Task: estimate the harmonic transition-state theory on r2SCAN+rVV10//rev-vdW-DF2 result for the decomposition of CH3CCH* to CH3CC* + H* on the Al/Ni termination of NiAl(110) in the presence of preadsorbed aluminum (12.8 atoms/nm²) (0.94 nm² surface supercell) (remark: the same calculation in rev-vdW-DF2 missed its lab check on clean surfaces' barriers).
Answer: log10 of the forward rate constant in s⁻¹ (200 °C) -8.4, log10 of the forward rate constant in s⁻¹ (300 °C) -4.7, log10 of the forward rate constant in s⁻¹ (400 °C) -2.1, log10 of the backward rate constant in s⁻¹ (300 °C, per site at unit coverages) 2.9 and log10 of the reaction probability per collision from the gas (300 °C) -3.9

Task: estimate the harmonic transition-state theory on r2SCAN+rVV10//rev-vdW-DF2 result for loss of one F atom from adsorbed SiCl3F to the surface, forming SiCl3* and F*, on Si-terminated Mo5Si3(110) (remark: the same calculation in rev-vdW-DF2 missed its lab check on barriers).
Answer: log10 of the forward rate constant in s⁻¹ (200 °C) 2.5, log10 of the forward rate constant in s⁻¹ (300 °C) 4.2, log10 of the forward rate constant in s⁻¹ (400 °C) 5.4, log10 of the backward rate constant in s⁻¹ (300 °C, per site at unit coverages) -0.6 and log10 of the reaction probability per collision from the gas (300 °C) -8.7

Task: estimate the harmonic transition-state theory on r2SCAN+rVV10//rev-vdW-DF2 result for Al(N(CH3)2)Cl2* decomposition to Al(N(CH3)2)Cl* + Cl* over the Al/Rh-terminated (110) surface of RhAl (remark: the same calculation in rev-vdW-DF2 missed its lab check on barriers).
Answer: log10 of the forward rate constant in s⁻¹ (200 °C) 11.2, log10 of the forward rate constant in s⁻¹ (300 °C) 11.5, log10 of the forward rate constant in s⁻¹ (400 °C) 11.7, log10 of the backward rate constant in s⁻¹ (300 °C, per site at unit coverages) 9.5 and log10 of the reaction probability per collision from the gas (300 °C) 0.0

Q: What does harmonic transition-state theory on RPBE//rev-vdW-DF2 give for the reaction Ti(N(CH3)2)2Cl2* → Ti(N(CH3)2)2Cl* + Cl* on Al-terminated γ-TiAl(110)?
A: The log10 of the forward rate constant in s⁻¹ (200 °C) is 8.4, the log10 of the forward rate constant in s⁻¹ (300 °C) is 9.3, the log10 of the forward rate constant in s⁻¹ (400 °C) is 9.9, the log10 of the backward rate constant in s⁻¹ (300 °C, per site at unit coverages) is 7.1 and the log10 of the reaction probability per collision from the gas (300 °C) is -9.5.